DFT results

* Sn(NMe2)4 adsorbed on Ge(100)-(2×1), with one OH and one H on each dimer, and every OH on the same side of the row, coverage 0.78 per nm², reacted: SnC8H25N4O (with OH from the surface, on Ge): r2SCAN+rVV10 (remark: not checked against measurements; other products may be lower) reactive adsorption energy from the gas (negative if exothermic) -1.42 eV
* acetylacetone (enol) adsorbed on GaN(0001), with H on three in four of the top Ga atoms, coverage 0.95 per nm², reacted: C5H9O2 (with H from the surface, on Ga): RPBE-D3//r2SCAN+rVV10 (remark: not checked against measurements; the slab has an unscreened polarization field; other products may be lower) reactive adsorption energy from the gas (negative if exothermic) -1.60 eV
* W(NtBu)2(NMe2)2 adsorbed on bare TiN(111), ending in Ti, coverage 0.68 per nm², reacted: split into WC10H24N3 (on Ti), C2H5N (on Ti) and H (on Ti), 1 W-N and 1 C-H bonds opened: vdW-DF2 (remark: the same calculation in r2SCAN+rVV10 missed its lab check; other products may be lower) reactive adsorption energy from the gas (negative if exothermic) -5.56 eV
* SiH3(NiPr2) adsorbed on bare monoclinic HfO2(001), coverage 0.95 per nm², reacted: split into SiC6H16N (on Hf and O) and H (on Hf), 1 Si-H bond opened: RPBE-D3//r2SCAN+rVV10 (remark: not checked against measurements; the surface is metastable, as it has a lower form; other products may be lower) reactive adsorption energy from the gas (negative if exothermic) -2.02 eV
* Ta(NMe2)5 adsorbed on bare β-Si3N4(0001), coverage 0.67 per nm², reacted: split into TaC8H23N4 (on N and Si), H (on N) and C2H6N (on Si), 1 Ta-N and 1 C-H bonds opened: ωB97M-V//r2SCAN+rVV10 (remark: not checked against measurements; the surface is metastable, as it has a lower form; other products may be lower) reactive adsorption energy from the gas (negative if exothermic) -6.17 eV